Simulation summary

Crystal  Symmetry  System  Functional  Volume [Å³/atom]
YRu3Si2  P6/mmm  -  PBEsol  15.7
Al$_{3}$Ba$_{2}$O$_{8}$Sc  P3, no. 143  -  OFR2  15.5
Zn2SSe  I41/amd  -  r2SCAN  17.5
Ti4FeAl5  P4/mmm  -  PBEsol  14.9
MgGeN2  R-3m  -  HSE06  9.3
Nb$_{4}$Ta$_{2}$Ti  C2/m, no. 12  -  r2SCAN  17.9
MnAl  Pm-3m  +1% biaxial strain in the (110) plane  PBEsol  12.5
GePb$_{4}$Si$_{7}$  P3m1, no. 156  at p = 2 GPa  PBEsol  24.4